First-principles data

* Ba3Ge6O9N4 (P3): r2SCAN mean Bader charge (Ba) 1.66 e, mean Bader charge (Ge) 2.30 e, mean Bader charge (O) -1.34 e, mean Bader charge (N) -1.69 e
* NbV2Ga3 (Cmmm): r2SCAN mean Bader charge (Nb) 0.56 e, mean Bader charge (V) 0.64 e, mean Bader charge (Ga) -0.61 e
* K2BaCdAs2 (Pmc2_1): r²SCAN+rVV10 mean Bader charge (K) 0.73 e, mean Bader charge (Ba) 1.27 e, mean Bader charge (Cd) 0.27 e, mean Bader charge (As) -1.50 e
* MgCu5In2 (P4/mmm): r2SCAN mean Bader charge (Mg) 1.59 e, mean Bader charge (Cu) -0.33 e, mean Bader charge (In) 0.04 e